Relaxed structures from a DFT study of N on O's site next to N on O's site in Al2O3 (C2/m); on the O site with 3 Al at a mean 1.79 Å and the O site with 3 Al at a mean 1.79 Å

They can include metastable forms, forms that only their symmetry keeps from distorting, and reference structures, such as a clean host or a free molecule. Many lattices were held, and may come from another functional. Learned potentials proposed many of the starting structures, and made any amorphous part.

A supercell with the defect (76 Al, 2 N and 112 O atoms, charge +1, net moment 1 μB), relaxed in HSE06:
190
Lattice="1.3533 11.64 -5.4554 -10.4556 5.82 -5.4297 3.1978 7.275 10.8979" pbc="T T T"
Al -8.41 14.55 -9.268
Al -8.437 17.467 -9.268
O -8.049 11.645 -7.566
O -8.023 14.554 -7.559
O -8.019 17.471 -7.566
Al -5.218 16.009 -7.051
Al -5.216 13.104 -7.047
O -4.281 14.555 -6.764
O -4.296 11.633 -6.745
Al -8.395 10.2 -6.441
Al -8.347 13.102 -6.424
Al -2.443 14.555 -6.443
Al -8.335 16.011 -6.428
O -6.603 10.227 -5.823
O -0.592 11.647 -5.827
O -6.511 13.093 -5.802
O -6.506 16.009 -5.802
O -6.504 18.924 -5.811
O -8.542 8.734 -5.064
O -2.501 10.223 -5.058
O -8.519 11.653 -5.052
O -2.596 13.092 -5.077
O -8.495 14.553 -5.063
O -2.6 16.01 -5.082
N -4.733 8.73 -4.775
Al -6.753 8.734 -4.509
Al -0.764 13.099 -4.454
Al -6.668 5.814 -4.449
Al -0.71 10.199 -4.439
Al -6.676 11.651 -4.444
Al -6.666 14.556 -4.437
Al -6.66 17.462 -4.44
Al -6.658 20.37 -4.445
O 1.105 10.183 -4.124
O -4.809 11.635 -4.136
O 1.073 13.094 -4.13
O -4.823 14.557 -4.116
O -4.818 17.464 -4.115
Al -3.796 7.228 -3.869
Al -3.801 10.235 -3.866
Al -3.89 13.107 -3.83
Al -3.885 16.009 -3.823
O -6.96 4.37 -3.308
O -6.893 7.309 -3.334
O -1.043 8.729 -3.322
O -6.896 10.157 -3.33
O -1.054 11.646 -3.31
O -6.963 13.091 -3.304
O -1.075 14.552 -3.316
O -6.972 16.009 -3.303
O -6.97 18.919 -3.305
O -6.971 21.82 -3.303
O -3.521 7.31 -2.16
O -3.52 10.156 -2.159
O -3.489 4.374 -2.13
O -3.487 13.089 -2.123
O -3.473 15.999 -2.116
O -3.469 18.908 -2.121
Al -0.672 5.829 -1.609
Al -6.566 7.282 -1.605
Al -0.655 8.737 -1.61
Al -6.566 10.188 -1.602
Al -0.654 11.646 -1.604
Al -6.572 13.098 -1.594
Al -0.669 14.551 -1.609
Al -6.567 16.003 -1.597
Al -0.67 17.46 -1.614
Al -6.546 18.905 -1.603
Al -6.529 21.817 -1.606
O 0.243 4.365 -1.321
O -5.638 5.826 -1.318
O 0.27 7.279 -1.321
O -5.626 8.735 -1.337
O 0.281 10.191 -1.322
O -5.634 11.643 -1.313
O 0.275 13.103 -1.318
O -5.632 14.549 -1.307
O 0.265 16.006 -1.317
O -5.618 17.45 -1.311
O -5.609 20.358 -1.313
Al -3.804 5.824 -0.992
Al -3.796 8.733 -0.98
Al -3.797 11.64 -0.99
Al 2.116 13.101 -0.997
Al -3.793 14.547 -0.982
Al -3.784 17.455 -0.983
Al -3.772 20.365 -0.989
O -1.972 2.915 -0.363
O -1.976 5.838 -0.377
O -1.964 8.737 -0.378
O -7.861 10.184 -0.357
O -1.963 11.634 -0.375
O -7.866 13.091 -0.35
O -1.955 14.545 -0.348
O -1.95 17.453 -0.347
O -3.952 7.283 0.359
O -3.947 10.191 0.36
O 1.964 11.645 0.363
O -3.939 13.102 0.388
O 1.959 14.552 0.369
O -3.939 15.998 0.391
O -3.926 18.897 0.39
O -3.931 21.821 0.375
Al -2.13 4.37 1.002
Al -2.118 7.281 0.995
Al -2.109 10.189 0.995
Al -8.019 11.635 1.01
Al -2.105 13.096 1.002
Al -2.106 16.003 0.993
Al -2.098 18.911 1.005
O -0.294 4.377 1.325
O -0.284 7.285 1.324
O -6.167 8.73 1.33
O -0.271 10.187 1.319
O -6.177 11.633 1.331
O -0.268 13.093 1.326
O -6.183 14.544 1.335
O -0.276 16.001 1.349
O -6.172 17.457 1.333
O -0.265 18.91 1.331
O -6.145 20.37 1.334
Al 0.627 2.919 1.619
Al 0.644 5.83 1.616
Al -5.232 7.276 1.627
Al 0.665 8.732 1.609
Al -5.233 10.185 1.621
Al 0.67 11.638 1.607
Al -5.248 13.089 1.617
Al 0.664 14.548 1.615
Al -5.247 15.998 1.623
Al 0.664 17.454 1.618
Al -5.23 18.907 1.622
O -2.434 5.827 2.134
O -2.43 8.737 2.129
O -2.416 11.647 2.136
O -2.413 20.362 2.142
O -2.382 14.58 2.171
O -2.381 17.426 2.173
O 1.069 2.916 3.315
O 1.068 5.817 3.318
O 1.069 8.727 3.316
O -4.828 10.183 3.328
O 1.061 11.644 3.316
O -4.848 13.09 3.323
O 0.994 14.579 3.343
O -4.86 16.007 3.334
O 0.991 17.427 3.346
O 1.057 20.366 3.321
Al -2.017 8.726 3.836
Al -2.012 11.629 3.843
Al -2.101 14.501 3.879
Al -2.106 17.507 3.882
O -1.084 7.272 4.128
O -1.079 10.179 4.129
O -6.975 11.642 4.143
O -1.094 13.101 4.149
O -7.007 14.553 4.137
Al 0.756 4.366 4.458
Al 0.757 7.274 4.453
Al 0.763 10.18 4.45
Al -5.138 11.636 4.467
Al 0.773 13.085 4.457
Al -5.192 14.537 4.452
Al 0.851 16.002 4.521
Al 0.766 18.922 4.462
N -1.169 16.006 4.787
O -3.302 8.725 5.094
O 2.593 10.183 5.076
O -3.307 11.643 5.09
O 2.617 13.083 5.065
O -3.401 14.513 5.071
O 2.64 16.002 5.077
O 0.601 5.812 5.824
O 0.604 8.726 5.815
O 0.609 11.642 5.815
O -5.31 13.089 5.84
O 0.701 14.509 5.835
Al 2.432 8.724 6.441
Al 2.445 11.634 6.437
Al -3.459 10.18 6.456
Al 2.493 14.536 6.454
O -1.621 10.181 6.777
O -1.606 13.103 6.757
Al -0.684 8.727 7.064
Al -0.686 11.631 7.06
O 2.117 7.264 7.578
O 2.121 10.182 7.572
O 2.147 13.09 7.579
Al 2.534 7.269 9.28
Al 2.508 10.185 9.28
